Calculated properties

Substitutional W on the Cu site in orthorhombic CuO₂Sr (Cmcm) (1/8 substitution) was studied in HSE, where its substitution energy E_sub equals -2.10 eV.
Substitutional Zn on the Ga site in cubic AuGaZr₆ (Pm3̄) (1/4 substitution) was studied in MACE-MPA-0 (machine-learned potential), where its substitution energy E_sub equals 0.88 eV.
Within HSE, substitutional Zn on the Si site in FeSi-type SiTc (1/16 substitution) is found to have a substitution energy E_sub of 1.88 eV.
Substitutional Ge on the Sn site in tetragonal Hf₄NiSn (P4/mcc) (1/4 substitution) was studied in SevenNet-l3i5 (machine-learned potential), where its substitution energy E_sub equals -1.06 eV.
Tl substituting for In in Ti4InN2S (P-6m2) (1 in 4) was studied in vdW-DF3-opt1 (remark: doubtful: it includes the strain energy of another functional's geometry), where its substitution energy E_sub equals 0.42 eV.
Within GGA-PBEsol, substitutional O on the B site in hexagonal AlB₂ (P6/mmm) (1/36 substitution) (remark: doubtful) is found to have a substitution energy E_sub of -0.15 eV.
Within LDA, substitutional Nb on the Zr site in hexagonal Zn₃Zr (P6₃/mmc) (1/6 substitution) (remark: doubtful: it includes the strain energy of another functional's geometry) is found to have a substitution energy E_sub of 0.92 eV.
Al substituting for Mg in MgZrCo4 (F-43m) (1 in 4) was studied in SevenNet-0 (machine-learned potential), where its substitution energy E_sub equals -0.79 eV.
Substitutional Ru on the Ir site in monoclinic IrP₂ (P2₁/c) (1/12 substitution) was studied in r²SCAN, where its substitution energy E_sub equals 1.01 eV.
Within r2SCAN+D3(BJ), P substituting for O in Ba3SiO (Imma) (1 in 6) is found to have a substitution energy E_sub of 4.66 eV.
Fe substituting for Ag in AgAlS2 (P3m1) (1 in 9) was studied in LDA (remark: doubtful: it includes the strain energy of another functional's geometry), where its substitution energy E_sub equals 1.67 eV.
Substitutional C on the N site (4-fold site) in monoclinic Ca₃Li₄N₆Si₂ (C2/m) (1/12 substitution) was studied in SevenNet-l3i5 (machine-learned potential), where its substitution energy E_sub equals 2.86 eV.